First-principles data

r2SCAN meta-GGA gives the (1 0 0) surface plane of tetragonal ZrTiSn intermetallic (space group I4/mmm) (7.9 Å film) an average nearest-neighbor distance ⟨d_NN⟩ of 2.865 angstrom, a slab thickness between the outermost nuclei of 6.544 angstrom and a shortest interatomic distance of 2.702 angstrom.

HSE06 hybrid DFT predicts that the (11-20) surface plane of trigonal yttrium silver sulfide (YAgS2) (space group P3m1) (4.0 Å film) has a surface energy of 0.48 J m-2.

GGA-PBEsol predicts that the (1 0 1) surface plane of tetragonal FeZn intermetallic (space group P4/mmm) (10.5 Å film) has a magnetic moment per atom of 1.13 μB per atom.

r²SCAN+rVV10 predicts that rhombohedral Sb3Se2 (space group R-3m) has a mean density of states in a window of roughly ±0.4 eV centred on E_F of 0.492 states/eV per atom.

r2SCAN meta-GGA predicts that VHfNbC3 (space group P3m1) has an atomic volume of 10.9 Å3/atom.

r²SCAN+SOC predicts that hexagonal ZrAuIn intermetallic (space group P6_3/mmc) has a calculated E_g of 0.00 eV.

GGA-PBEsol predicts that tetragonal barium iridium oxide (Ba2IrO4) (space group I4/mmm) has a mean density of states in a window of roughly ±0.4 eV centred on E_F of 0.472 states/eV per atom.

MACE-MPA-0 (machine-learned potential) predicts that tetragonal Al3GaP2As2 (space group I4/mmm) has an atomic volume of 17.4 Å3/atom.